Calculated properties

- ThZrN2S in P3m1: r2SCAN meta-GGA highest hole effective mass in any crystal direction 0.96 m₀, VB1–VB2 splitting at the VBM 1.23 eV, closest approach in energy of the next band to the lowest conduction band in the vicinity of the CBM 1.56 eV, minimum splitting between the top two valence bands near the VBM 1.10 eV